At the ωB97M-V/SMD//B3LYP-D4 level, the second transition structure along the aqueous pathway for H3PO4-facilitated Si–N scission by water in SiCN modeled as a Si(OH)3-NHCH3 cluster (3 further explicit waters, etchant at 1 mol/L, associative path; at this point: H transfer) shows a Wiberg bond order between the central Si and the leaving N of 0.43, a q_IAO(central Si) of 1.86 e and a q_IAO(leaving N) of -0.61 e. At the RPBE at r2SCAN's lattice level, the F-Se pair (F_{i}–Se_{Si}) in Si (charge 0, C1 but nearly Cs symmetry, local vibrational mode: the only one, mainly a stretch of Si-F) shows a harmonic vibrational frequency (64-site supercell, single k-point) of 770 cm-1. At the transition-state theory on ωB97M-V//r2SCAN+rVV10 with a CCSD(T) cluster correction level, the reaction O-Sn(NMe2)3* + NH3 → O-Sn(NH2)(NMe2)2* + HNMe2 (co-reactant's ligand exchange; following O-H* + Sn(NMe2)4 → O-Sn(NMe2)3* + HNMe2; the grafted Sn is bonded to one O of the surface) on α-cristobalite SiO2(101) with 4.9 single Si-OH groups per nm² (1.63 nm² cell) (remark: r2SCAN+rVV10 missed its lab check on barriers; the products lie above the transition state) shows a log10 of the gas-surface reaction rate in s⁻¹ per free site at a reactant gas pressure of 1 Torr and 100 °C of 2.9, a log10 of the gas-surface reaction rate in s⁻¹ per free site at a reactant gas pressure of 1 Torr and 200 °C of 2.5, a log10 of the gas-surface reaction rate in s⁻¹ per free site at a reactant gas pressure of 1 Torr and 300 °C of 2.3, a log10 of the gas-surface reaction rate in s⁻¹ per free site at a reactant gas pressure of 1 Torr and 400 °C of 2.1, a lg(k/s⁻¹), adsorbed state → TS, at 100 °C of 5.4 and a lg(k/s⁻¹), adsorbed state → TS, at 200 °C of 6.7. At the PBE0-D3(BJ) on r2SCAN+rVV10 geometries level, one H2 molecule in PSG with a 1:8 P:Si atomic ratio (modeled as Si32P4O74) (remark: not checked against measurements; the glass is a bond-switching model) shows a median over 5 cells of the minimum solution energy (relative to the free gas, negative if bound) of -0.15 eV. At the ωB97X-D3(BJ) level, gaseous IrFCl2⁺ (doublet, cation of: dichlorofluoroiridium) (remark: a ground state's spin is unsure) shows a zero-point vibrational energy (ZPVE) of 0.132 eV. At the transition-state theory on r2SCAN+rVV10 level, RuO4 adsorbed on bare W(110) surface (1.13 nm² cell, gas at 10 Pa) (remark: a lower, reacted state exists) shows a common logarithm of the fraction of sites occupied by the intact molecule at equilibrium at 250 °C, disregarding reactions of 0.0. According to HSE06, F on C's site next to N on C's site in 4H-SiC (P63mc) (in its lowest form at each charge) (remark: it may have changed its form; not checked against measurements) has a (0/-1) charge transition level above the VBM at -1% strain under uniaxial stress along [100], most favorable defect orientation of 2.997 eV. According to LAK with a full core hole on r2SCAN geometries, an O atom (of a hydroxyl; neighbours Zn at 2.11 Å (which has 4 O), In at 2.24 Å (5 O), Zn at 2.25 Å (4 O); H at 0.975 Å; 0.98 Å from the defect) at interstitial H (charge +1; as a hydroxyl; nearest metals Zn at 2.4 Å, Zn at 2.4 Å, Ga at 2.7 Å, In at 2.9 Å and Zn at 3.4 Å) in low-density amorphous InGaZnO4 (4.75 g/cm³) (1 eV broadening, energy scale calibrated to ZnO's measured peak) (remark: such values missed their lab check; a learned potential made the glass) has an O K-edge absorption onset at a cross section of 0.25 Mb of 533.28 eV, an absorption-weighted mean photon energy ⟨E⟩ at the O K edge from 528 to 548 eV of 538.94 eV, a X-ray absorption peak energy Ep (O K edge, 1st of 3 peaks) of 535.9 eV, an E_peak (O K-edge XAS, 2nd of 3 peaks) of 538.7 eV and an energy of the 3rd of 3 peaks in the O K-edge XAS spectrum of 540.5 eV. At the transition-state theory on optB88-vdW//r2SCAN+rVV10 level, MoO2Cl2 adsorbed on a full inhibitor layer of (dimethylamino)trimethylsilane (bound by SiMe3(NMe2) + H* → SiC3H9* + C2H7N; 2.0 per nm²), less one molecule per cell, on β-Si3N4(0001) with mixed OH/NH termination (6.0 and 6.0 groups per nm², respectively) (1.50 nm² cell, gas at 10 Pa) (remark: not checked against measurements; the slab has a lower form; with estimated vibrations) shows a common logarithm of the fraction of sites occupied by the intact molecule at equilibrium at 400 °C, disregarding reactions of -7.1. At the r2SCAN+rVV10 level, Al,Ce-codoped polar orthorhombic (Pca2_1) ZrO2 with Al on 6.25% and Ce on 3.12% of the cation sites and compensating vacancies on 1.56% of the O sites (stress-free, one quasi-random Zr29Al2CeO63 cell, uniform polarization reversal through the tetragonal structure) (remark: this method missed its lab check; real films switch at far lower fields) shows an intrinsic coercive field from the maximum slope of the switching path, forward of 7.9 MV/cm and a homogeneous-switching coercive field from the path's steepest slope, backward of 7.9 MV/cm. According to ωB97M-V//ωB97X-D3(BJ), the gas-phase dissociation PH2(NEtMe) → PH2 + NEtMe (remark: not checked against measurements) has a ΔE_diss(0 K) of 2.80 eV. According to B2GP-PLYP-D3(BJ)//ωB97X-D3(BJ), electron ionization of gaseous Fe(CO)4(OH2) with neutral loss of Fe(CO)3(OH2) to leave CO⁺ and 2 free electrons (remark: not checked against measurements; the double hybrid and the other functionals disagree; spin-contaminated) has a thermochemical onset at 0 K of 16.91 eV. At the HSE06 on r2SCAN+rVV10 geometries level, a vacancy of O at the 180° domain wall on (100) in polar orthorhombic (Pca21) Hf0.5Zr0.5O2 (with the tetragonal pattern kept and the polar layers in register, cations ordered in planes that alternate along c, charge +2, defect at (0.25, 0.75, 0.25) of the non-polar parent's cell, 3-fold O site, one defect per 51 Å² of wall, wall moving with oxygen staying in its cation tetrahedron) (remark: not checked against measurements; depends on the cell's width) shows a pristine-wall migration barrier for the same area of wall of 0.297 eV. At the LAK on r2SCAN geometries level, a Zn atom (neighbours O at 2.01, 2.02, 2.02 and 2.11 Å; H at 1.80 Å; nearest metal Zn at 2.77 Å; 1.8 Å from the defect) at interstitial H (charge 0; as H on metal; nearest metals Zn at 1.8 Å, Zn at 1.8 Å, Zn at 2.4 Å, Zn at 3.0 Å and Zn at 3.1 Å) in a-InZnO (In:Zn = 1:3) (remark: a learned potential made the glass; the structure isn't a minimum in HSE06; this form is never the stable one in HSE06) shows a local s spin magnetization inside the PAW sphere of -0.003 electrons, an on-site p spin magnetisation within the PAW radius of 0.012 electrons and a d-projected spin population within the atomic PAW sphere of 0.044 electrons. According to r2SCAN + dilute-defect thermodynamics with r2SCAN vibrations, an Al-on-Zr antisite defect in orthorhombic intermetallic ZrAl (Cmcm) (remark: not checked against measurements; uses lower magnetic states in which it wasn't relaxed) has a base-10 logarithm of the equilibrium number of defects per lattice site at 400 °C in the stoichiometric compound of -10.0, a log10 ceq (per lattice site) at 400 °C, Al-rich by 0.2 at.% of -2.7 and a log10 ceq (per lattice site) at 400 °C, Zr-rich by 0.2 at.% of -17.3. According to r2SCAN-D4//ωB97X-D3(BJ), the gas-phase dissociation GaCl2(Me-amd) → GaCl(Me-amd) + Cl (Me-amd: N,N'-dimethylacetamidinato) (remark: not checked against measurements) has a ΔE_diss(0 K) of 4.45 eV. According to RPBE + defect scattering theory, interstitial C in orthorhombic Ru2Si (ruthenium silicide) (Pnma) (remark: not checked against measurements) has a Tr(Δρ0)/(3c) (c → 0) of 22.7 μΩ cm per at.%. At the PBEsol ΔSCF on r2SCAN+rVV10 geometries level, an F atom (in F3Si; bonded to Si) of reacted SiF4 (split into F3Si (on Mo) and F (on Mo)) on pristine Mo(110) (coverage 0.89 per nm²) (remark: not checked against measurements; other products may be lower) shows a F 1s binding energy plus the adsorbate-free surface's work function minus the 1s binding energy of F bonded to Si in gaseous SiF4 of -3.92 eV. According to rev-vdW-DF2, a layer of adsorbed NH2 on Si-terminated HfSi(210) (lattice parameters b < c < a) (1.07 nm² cell) (remark: lies above a mixture of thinner and denser layers in rev-vdW-DF2) has a work function at a coverage of 14.0 per nm² of 3.01 eV and a mean atoms-in-molecules (Bader) net charge per adsorbate at 14.0 per square nanometre of -0.63 e. According to r2SCAN, a Zn atom (bonded to 4 O; 3.62 Å from the defect) at interstitial H (charge +1; as a hydroxyl; nearest metals Ga at 2.4 Å, Zn at 2.4 Å, Ga at 2.6 Å, In at 2.9 Å and Ga at 3.1 Å) in amorphous In-Ga-Zn oxide (In:Ga:Zn = 1:3:6) (remark: such values missed their lab check; a learned potential made the glass) has a ⁶⁷Zn quadrupole coupling constant (C_Q) of 29.2 MHz and an electric field gradient asymmetry parameter of 0.66. At the PBEsol + Boltzmann transport with a constant relaxation time level, CrB-type CaSi (r2SCAN structure, axes c < a < b) (remark: the same calculation in r2SCAN missed its lab check on Hall coefficients for a constant mean free path; the mean Hall coefficient's sign depends on the scattering that is assumed; so anisotropic that a polycrystal's value can lie far from the mean) shows an ordinary Hall coefficient for B ∥ a and ωcτ ≪ 1 at 295 K (RH < 0 for electrons) of -6.21 ×10⁻¹⁰ m³/C, a low-field ordinary Hall constant at 295 K for a field applied along the b direction (positive if hole-like) of 10.4 ×10⁻¹⁰ m³/C, a normal Hall coefficient at 295 K in a weak magnetic field parallel to c (negative for n-type conduction) of 5.50 ×10⁻¹⁰ m³/C and a direction-averaged ordinary low-field Hall coefficient RH at 295 K (negative for electrons) of 3.25 ×10⁻¹⁰ m³/C. According to r2SCAN + a Boltzmann size-effect model, cubic intermetallic PtAg3 (Pm-3m) ((110) top surface, current in that plane and perpendicular to [001], single crystal with fully diffuse surfaces) (remark: not checked against measurements; its bulk resistivity comes from a calculation that missed its lab check) has a thin-film resistivity at 295 K and 5 nm thickness of 15.8 μΩ cm, a thin-film resistivity at 295 K and 10 nm thickness of 9.37 μΩ cm and a thin-film resistivity at 295 K and 20 nm thickness of 5.96 μΩ cm. According to r2SCAN+rVV10, polar orthorhombic (Pca21) ZrO2 with Y on 12.5% of the cation sites and compensating vacancies on 3.12% of the O sites, with the dopants filling adjacent cation planes in turn, normal to the polar phase's b axis (stress-free, Zr28Y4O62 cell) (remark: the polar phase is strongly distorted) has an a-axis length of 5.251 Å, a b of 5.123 Å and a c lattice parameter of 5.124 Å. At the r2SCAN+rVV10 level, V_O at the 180° domain wall parallel to (010) in the polar orthorhombic Pca2₁ phase of HfO2 (with the tetragonal pattern kept and the polar layers in register, at -1% biaxial strain across the polar axis, charge +2, defect at (0.25, 0.75, 0.25) of the non-polar parent's cell, 3-fold O site, one defect per 53 Å² of wall, wall moving with oxygen staying in its cation tetrahedron) (remark: not checked against measurements; the wall slides freely from some places; uncorrected for its images' field, which can attract the wall) shows an overall energy barrier for the domain wall to pass the defect, easier direction of 0.876 eV and a maximum cumulative energy rise as the domain wall passes the defect, harder direction of 0.897 eV.